At the r²SCAN level, Sr2Mg6Au3 [P-62m] shows an E_form of -0.42 eV per atom.
According to r²SCAN+rVV10, ScSbSe3 [P21/m] has a conduction-band effective mass along b of 0.38 mₑ and an electron effective mass along the a axis of 0.94 mₑ.
According to r²SCAN, NbVPd [P-1] has a V_zz at the Nb nucleus of 3.28 ×10²¹ V/m², an electric field gradient asymmetry η at the niobium nucleus of 0.83, a Nb quadrupolar coupling magnitude of 25.4 MHz, a position of the highest-frequency peak in the niobium NQR spectrum of 3.98 MHz, a V_zz at the V nucleus of -1.97 ×10²¹ V/m² and an electric field gradient asymmetry η at the vanadium nucleus of 0.41.
According to r²SCAN, Rb2Sr(SeO4)2 [R-3m] has a dE_g/dP of 57.8 meV/GPa, a computed hydrostatic deformation potential of the gap (dE_g/dlnV) of -2.42 eV, a computed hydrostatic deformation potential of the lowest direct gap (dE/d ln V) of -2.42 eV and a bulk modulus under hydrostatic loading of 41.9 GPa.
At the r²SCAN level, Ti5Sn [P-62m] shows an average net Bader charge per Ti atom of 0.34 e and an average net Bader charge per Sn atom of -1.69 e.
At the r²SCAN level, Ti4AuGeC2 [P-6m2] shows a mean imaginary dielectric constant ε₂ due to interband transitions at wavelengths of 800 to 2500 nm of 42.
According to HSE, C10H10F2S2 [P-1] has a computed E_g of 4.21 eV.
According to r²SCAN, AuIrSe4 [P2/m] has an electron effective mass of 0.34 mₑ.
According to r²SCAN, Co2Pd2Pt5 [P-1] has a 11 component of the elastic stiffness tensor in Voigt notation of 326 GPa, a 12 component of the elastic stiffness tensor in Voigt notation of 170 GPa, a 13 component of the elastic stiffness tensor in Voigt notation of 150 GPa, a 22 component of the elastic stiffness tensor in Voigt notation of 333 GPa, a 23 component of the elastic stiffness tensor in Voigt notation of 143 GPa and a 33 component of the elastic stiffness tensor in Voigt notation of 360 GPa.
At the r²SCAN+rVV10 level, PbS [P63/mmc] shows a dE_g/dP of -50.9 meV/GPa, a computed hydrostatic deformation potential of the gap (dE_g/dlnV) of 2.37 eV, a computed hydrostatic deformation potential of the lowest direct gap (dE/d ln V) of 1.65 eV and a bulk modulus under hydrostatic loading of 46.6 GPa. In experiments on PbS (Fm-3m), the pressure slope of the gap is -91.5 meV/GPa (conduction minimum at L). In experiments on PbS (galena, Fm-3m), the bulk modulus is 62.2 GPa (single crystal, 298 K, from single-crystal elastic constants).
According to r²SCAN, Sc4CoPt [C2/c] has a mean Bader atomic volume of scandium of 13.7 Å³, a mean Bader atomic volume of cobalt of 25.6 Å³ and a mean Bader atomic volume of platinum of 39.1 Å³.
According to r²SCAN+rVV10, Ba2CaYTe4 [P2/m] has an occupation n_5p per Ba atom of 6.0, a centroid of the occupied Ba 5p PDOS (E_F = 0) of -14.76 eV, an occupation n_4d per Y atom of 2.0, an occupation n_5s per Te atom of 1.8, a centroid of the occupied Te 5s PDOS (E_F = 0) of -12.01 eV and an occupation n_5p per Te atom of 5.2.
At the r²SCAN level, Ca3ZrPd4 [P4/mmm] shows a compression modulus of 72 GPa.
At the r²SCAN level, CaIrGaAl [Cmc21] shows a nearest-neighbour bond length d(Ir–Al) of 2.51 Å, a nearest-neighbour bond length d(Ir–Ga) of 2.54 Å and a nearest-neighbour bond length d(Ca–Ir) of 2.90 Å.
At the r²SCAN level, NiPS [P213] shows a total magnetic moment per atom of 0.18 μB per atom.
At the r²SCAN level, Nb8PdSi2Sb4 [I-42m] shows a ħω_p (intraband, unscreened) of 3.05 eV, a smallest principal Drude plasma energy ħω_p of 2.94 eV, a lowest bulk plasmon energy of 19.48 eV, a solar absorptance at zero transmittance of 45 %, a daylight transmittance of a 10 nm film of 21 % and a spectral extent of optical hyperbolicity of 0.00 eV.
At the r²SCAN level, Pt2Al3 [P-3m1] shows a Drude plasma frequency of 5.54 eV, an rms electron group velocity at E_F of 10.6 ×10⁵ m/s, a bulk resistivity × electron mean free path of 17.3 ×10⁻¹⁶ Ω m², a ħω_p,min of 4.31 eV, a ħω_p (max) of 6.06 eV and a resistivity scaling figure of merit ρλ for the best axis of 14.4 ×10⁻¹⁶ Ω m².
According to r²SCAN, Ba5In4 [C2/m] has a CIELAB lightness L* of 75, a CIE a* of 1, a color parameter b* of 2 and a CIELAB chroma of 2.
According to r²SCAN, LaRh5SbP2 [P4/mmm] has an ε_1 at 633 nm of 4.2 and a dielectric loss factor ε″ at 633 nm wavelength of 18.
At the r²SCAN+U level, KCeO2 [R-3m] shows a VB1–VB2 splitting in the spin channel of the VBM of 0.00 eV.
According to r²SCAN, VFe2 [I4/mmm] has a V_zz at the V nucleus of 0.35 ×10²¹ V/m², an electric field gradient asymmetry η at the vanadium nucleus of 0.00, a V quadrupolar coupling magnitude of 0.439 MHz, a position of the highest-frequency peak in the vanadium NQR spectrum of 0.094 MHz, a V_zz at the Fe nucleus of -2.02 ×10²¹ V/m² and an electric field gradient asymmetry η at the iron nucleus of 0.00.
According to r²SCAN shifted to the HSE06 gap+SOC, LiPbBrF2 [Cmcm] has a refractive index at 589 nm for light polarized along a of 2.06, a refractive index n_b at 589 nm of 1.93 and a refractive index n_c at 589 nm of 2.04.
At the r²SCAN+rVV10 level, C12H24Cl4CuN6O8S2 [P-1] shows an occupation n_2p per C atom of 2.6, a VBM-referenced center of mass of the occupied C 2p partial DOS of -5.48 eV, an occupation n_2p per O atom of 4.9, a VBM-referenced center of mass of the occupied O 2p partial DOS of -4.48 eV, an occupation n_3p per S atom of 1.3 and a VBM-referenced center of mass of the occupied S 3p partial DOS of -7.53 eV.
At the r²SCAN level, Li8IrO6 [R-3] shows a largest on-site spin moment (sphere-integrated) of 0.50 Bohr magnetons.
At the r²SCAN level, ZrCuZnSn [Pmmm] shows a Drude plasma frequency of 4.76 eV, an rms electron group velocity at E_F of 6.73 ×10⁵ m/s, a bulk resistivity × electron mean free path of 15.6 ×10⁻¹⁶ Ω m², a ħω_p,min of 4.55 eV, a ħω_p (max) of 5.00 eV and a resistivity scaling figure of merit ρλ for the best axis of 13.8 ×10⁻¹⁶ Ω m².
At the r²SCAN+rVV10 level, C12H13NO4S [P-1] shows an electron density-of-states effective mass of 3.5 mₑ, a conduction band effective density of states N_c at 300 K of 1.7e+20 cm⁻³, an energy separation between the two lowest conduction bands of 0.01 eV, an effective mass of a hole (m*_h) of 5.5 mₑ, a m_h* (DOS) of 5.4 mₑ and a N_V (300 K) of 3.2e+20 cm⁻³.
At the r²SCAN level, UOTe [P4/nmm] shows a U-site μ_spin magnitude (incl. SOC) of 1.68 Bohr magnetons and a total spin magnetization with SOC of 1.95 μB per formula unit.
According to r²SCAN, Nb2GeC MAX phase [P63/mmc] has a wavelength of the dip in R(λ) of 570 nm and a reflectance at the dip minimum of 48 %.
At the r²SCAN level, ZrTaIr2 [Amm2] shows a N(E_F) of 0.56 per eV per atom.
At the r²SCAN shifted to the HSE06 gap level, Sr3La(CN2)2F5 [Cm] shows a long-wavelength refractive index of 1.75, an electronic part of the relative permittivity (ε_el) of 3.06, a real refractive index (589 nm) of 1.77, a long-wavelength birefringence of 0.235, an optical anisotropy Δn (589 nm) of 0.257 and an Abbe number of 43.
At the r²SCAN level, Gd2MgGe2 [P4/mbm] shows a largest on-site spin moment (sphere-integrated) of 7.15 Bohr magnetons and a ΔE (lowest non-altermagnetic order minus lowest altermagnetic order) of -26 meV per magnetic atom.
At the r²SCAN+U+rVV10 shifted to the HSE06 gap level, Tl2PbCrCl6 [P-1] shows a long-wavelength refractive index of 1.97, an electronic part of the relative permittivity (ε_el) of 3.89, a real refractive index (589 nm) of 2.03, a long-wavelength birefringence of 0.051, an optical anisotropy Δn (589 nm) of 0.064 and an Abbe number of 23.